Computed values

When the (101) face of K$_2$MnCl$_4$Br$_2$ (space group I4/mmm, tetragonal) (film thickness 11.3 Å) is calculated with r2SCAN, the net magnetization is 0.33 Bohr magnetons per atom.
When the (100) face of TaFe$_2$Pt (space group I$\bar{4}$m2, tetragonal) (film thickness 5.6 Å) is calculated with TASK, the net magnetization is 1.29 Bohr magnetons per atom.
We ran PBEsol on Hf$_6$Fe$_5$Co (space group Immm, orthorhombic) and found that its net magnetization is 0.10 Bohr magnetons per atom.
When BaTaRhO$_6$ (space group P312, trigonal) is calculated with LDA, the net magnetization is 0.22 Bohr magnetons per atom.
When GdTi$_2$Ir$_2$ (space group Fmmm, orthorhombic) is calculated with PBEsol, the net magnetization is 1.49 Bohr magnetons per atom.
We ran r²SCAN+rVV10 on hexagonal perovskite CsVCl$_3$ (remark: not the ground state) and found that its net magnetization is 0.60 Bohr magnetons per atom.
When the (100) face of FeCo$_8$ (space group I4/mmm, tetragonal) (film thickness 7.4 Å) is calculated with r2SCAN, the net magnetization is 1.94 Bohr magnetons per atom.
When the (110) surface of EuCrO4 (space group I41/amd) (10.3 Å film) is calculated with HISS, the net magnetization is 1.17 Bohr magnetons per atom.
When ScCoNiGe2 (space group I-4m2) is calculated with HSE06, the net magnetization is 0.30 Bohr magnetons per atom.
We ran HSEsol on Co$_4$Ni$_3$ (space group P6$_3$/m, hexagonal) and found that its net magnetization is 1.48 Bohr magnetons per atom.
We ran r2SCAN on a 2D slab of Cr$_3$CoTe$_8$ (space group C2/m, monoclinic) (2 ML) and found that its net magnetization is 0.68 Bohr magnetons per atom.
When a 2D slab of Mg$_2$NiBr$_6$ (space group C2/m, monoclinic) (1L nanosheet) is calculated with rVV10, the net magnetization is 0.22 Bohr magnetons per atom.